Simulation summary

According to HSE06, a (100)-oriented surface of tetragonal SrNi2Sb2 (P4/nmm) (6.7-Å-thick slab) has a work function of 3.85 eV.

At the HSE06 level, the (101) surface of Sc5PdGa4 (P4/mmm) (13.0 Å film) shows a work function of 3.56 eV.

At the r²SCAN level, a (101)-oriented surface of tetragonal Sr4Zn (I4/m) (3.7-Å-thick slab) shows a work function of 2.61 eV.

According to r²SCAN, a (110)-oriented surface of orthorhombic Ti2V2GaS8 (Imm2) (14.5-Å-thick slab) has a work function of 5.32 eV.

According to PBEsol, a (101)-oriented surface of tetragonal SmB2C2 (P4/mbm) (6.1-Å-thick slab) has a work function of 3.14 eV.

According to r2SCAN+SOC, a (100)-oriented surface of tetragonal Pt2Sn (I4/mmm) (9.8-Å-thick slab) has a work function of 4.84 eV.

According to optB88-vdW, a (100) thin film of Y2HfGa2 (~14 Å thick, indexed on the ordered crystal's axes) has a work function of 3.38 eV.

At the PBEsol level, the (001) surface of CuWO4 (P21/c) (7.9 Å film) (remark: not the ground state) shows a work function of 6.44 eV.

According to r2SCAN+rVV10, a (001)-oriented surface of monoclinic CoRuP2 (P21/m) (5.8-Å-thick slab) has a work function of 5.37 eV.

At the r²SCAN level, a (110)-oriented surface of tetragonal Co4PtNi4 (I4/mmm) (15.9-Å-thick slab) shows a work function of 4.65 eV.

At the r2SCAN+rVV10 level, a (100)-oriented surface of monoclinic Ta4Mo3 (C2/m) (10.1-Å-thick slab) shows a work function of 4.23 eV.

At the r2SCAN+rVV10 level, a (110)-oriented surface of tetragonal Pd2AuCu3 (P4/mmm) (4.3-Å-thick slab) shows a work function of 5.16 eV.

At the PBEsol level, a (001) thin film of SrPtIn (~14 Å thick, indexed on the ordered crystal's axes) shows a work function of 3.66 eV.

According to SCAN+rVV10, a (001)-oriented surface of tetragonal Pt2Cu (I4/mmm) (5.6-Å-thick slab) has a work function of 5.96 eV.

According to N12, a (100)-oriented surface of triclinic Pt4Cu5Ge (P-1) (8.5-Å-thick slab) has a work function of 4.57 eV.

According to r2SCAN+D3(BJ), a (010)-oriented surface of monoclinic Ca3YZr2N6 (C2/m) (5.0-Å-thick slab) has a work function of 3.69 eV.

According to LDA, the (100) surface of SrPd2GaSi (P4/nmm) (8.6 Å film) has a work function of 3.82 eV.

At the r²SCAN level, a (001)-oriented surface of alpha-CV2 (7.5-Å-thick slab) shows a work function of 3.32 eV.

At the r²SCAN level, a (10-10)-oriented surface of hexagonal BaY3Ru (P63/mmc) (6.7-Å-thick slab) shows a work function of 2.64 eV.

At the r2SCAN+D3(BJ)-ATM level, a (100)-oriented surface of tetragonal RbK2PtO4 (I-4m2) (6.3-Å-thick slab) shows a work function of 4.02 eV.

According to HSE06, the (110) surface of VPtGa (I4mm) (9.8 Å film) has a work function of 4.39 eV.

At the SOGGA level, a (100)-oriented surface of tetragonal BaMn2Ge2 (I4/mmm) (4.0-Å-thick slab) shows a work function of 3.17 eV.

At the LDA level, the (110) surface of ScAuAgGa (F-43m) (4.6 Å film) shows a work function of 4.38 eV.

At the TM level, a (001)-oriented surface of cubic HfB12 (Fm-3m) (7.3-Å-thick slab) shows a work function of 5.44 eV.